Simulation summary

strontium iron molybdenum oxide Sr₅Fe₂MoO₁₀ (I4/mmm) | r2SCAN | largest spin moment on one atom: 3.950 μB